Computed values

1. ordered BaZn2In0.5Ga1.5 in P-4m2, No. 115: r2SCAN meta-GGA number of electrons in occupied 5p states per In atom 2.7, centroid of the occupied In 5p PDOS (EF = 0) -2.58 eV, number of electrons in occupied 4s states per Ga atom 1.6, centroid of the occupied Ga 4s PDOS (EF = 0) -5.93 eV, number of electrons in occupied 4p states per Ga atom 3.1, centroid of the occupied Ga 4p PDOS (EF = 0) -2.07 eV
2. (H3O)BF4 in P-1, No. 2: r²SCAN+rVV10 number of electrons in occupied 2p states per F atom 5.5, DOS-weighted average of E − E_VBM over occupied F 2p states -1.86 eV
3. Sc5Ge2 in C2/c: r2SCAN meta-GGA number of electrons in occupied 3d states per Sc atom 1.8, centroid of the occupied Sc 3d PDOS (EF = 0) -1.35 eV, number of electrons in occupied 4s states per Ge atom 1.4, centroid of the occupied Ge 4s PDOS (EF = 0) -8.81 eV, number of electrons in occupied 4p states per Ge atom 3.5, centroid of the occupied Ge 4p PDOS (EF = 0) -2.60 eV
4. YRu2SiC in Cmcm, No. 63: r2SCAN meta-GGA number of electrons in occupied 4d states per Y atom 2.0, number of electrons in occupied 4d states per Ru atom 7.3, centroid of the occupied Ru 4d PDOS (EF = 0) -3.04 eV, number of electrons in occupied 3p states per Si atom 2.8, centroid of the occupied Si 3p PDOS (EF = 0) -3.73 eV, number of electrons in occupied 2p states per C atom 3.0
5. PbBiSbO6 in P-31c, No. 163: r2SCAN meta-GGA number of electrons in occupied 6s states per Pb atom 0.9, DOS-weighted average of E − E_VBM over occupied Pb 6s states -7.64 eV, number of electrons in occupied 6p states per Pb atom 0.9, DOS-weighted average of E − E_VBM over occupied Pb 6p states -4.04 eV, number of electrons in occupied 6s states per Bi atom 1.9, DOS-weighted average of E − E_VBM over occupied Bi 6s states -8.41 eV
6. MgHfTi in P4/nmm: r2SCAN meta-GGA number of electrons in occupied 5d states per Hf atom 3.4, centroid of the occupied Hf 5d PDOS (EF = 0) -1.48 eV, number of electrons in occupied 3d states per Ti atom 2.8, centroid of the occupied Ti 3d PDOS (EF = 0) -1.27 eV
7. Au5Sb in P-62m: r2SCAN meta-GGA number of electrons in occupied 5d states per Au atom 9.7, centroid of the occupied Au 5d PDOS (EF = 0) -4.36 eV, number of electrons in occupied 5s states per Sb atom 1.9, centroid of the occupied Sb 5s PDOS (EF = 0) -9.32 eV, number of electrons in occupied 5p states per Sb atom 3.4, centroid of the occupied Sb 5p PDOS (EF = 0) -4.30 eV
8. ScRu4Ga3 in Pmmm, No. 47: r2SCAN meta-GGA number of electrons in occupied 3d states per Sc atom 1.8, centroid of the occupied Sc 3d PDOS (EF = 0) -2.27 eV, number of electrons in occupied 4d states per Ru atom 7.5, centroid of the occupied Ru 4d PDOS (EF = 0) -2.04 eV, number of electrons in occupied 4s states per Ga atom 1.0, centroid of the occupied Ga 4s PDOS (EF = 0) -7.25 eV
9. Ca2InMoO6 in P2_1/c, No. 14: r²SCAN+U number of electrons in occupied 2p states per O atom 5.1, DOS-weighted average of E − E_VBM over occupied O 2p states -3.44 eV
10. Sc5Mn in C2/m: r2SCAN meta-GGA number of electrons in occupied 3d states per Sc atom 1.9, centroid of the occupied Sc 3d PDOS (EF = 0) -1.06 eV, number of electrons in occupied 3d states per Mn atom 5.5, centroid of the occupied Mn 3d PDOS (EF = 0) -3.42 eV
11. BaYPd2In4 in Amm2, No. 38: r2SCAN meta-GGA number of electrons in occupied 5s states per In atom 1.2, centroid of the occupied In 5s PDOS (EF = 0) -5.79 eV, number of electrons in occupied 5p states per In atom 2.3, centroid of the occupied In 5p PDOS (EF = 0) -2.71 eV
12. Sc4CuGaO in Cmcm: r2SCAN meta-GGA number of electrons in occupied 4p states per Ga atom 2.9, centroid of the occupied Ga 4p PDOS (EF = 0) -1.90 eV, number of electrons in occupied 2p states per O atom 4.9, centroid of the occupied O 2p PDOS (EF = 0) -6.70 eV